DFT results

rev-vdW-DF2 gives Ni(CH$_{2}$CHCH$_{2}$)$_{2}$(ads) on (Al,Ni)-terminated NiAl(110) with preadsorbed Al (12.8 nm⁻²) (supercell area of 0.94 nm²) (remark: the surface itself rearranges) a shortest bond from adsorbate Ni to surface Al of 2.36 Å, a shortest bond from adsorbate C to surface Al of 2.08 Å, a longest Ni-C bond length within the adsorbate of 2.32 Å and a longest C-C bond length within the adsorbate of 1.45 Å.